Task: estimate the PET-MAD-S 1.6 (machine-learned potential) result for Ra3SrCa2Se3Te3 (Cm).
Answer: polycrystalline transverse sound velocity 1.820 km/s and Debye temperature from elastic constants 181.2 K

Q: What does HSE06 give for Na3LuBrCl5 (P1)?
A: The polycrystalline transverse sound velocity is 1.796 km/s and the Debye temperature from elastic constants is 198.0 K.

Task: estimate the PET-MAD-S 1.6 (machine-learned potential) result for Rb2I2Br3Cl (R3m).
Answer: polycrystalline transverse sound velocity 1.017 km/s and Debye temperature from elastic constants 101.9 K

Task: estimate the PBEsol result for K2CdSnS4 (C2).
Answer: polycrystalline transverse sound velocity 1.741 km/s and Debye temperature from elastic constants 191.1 K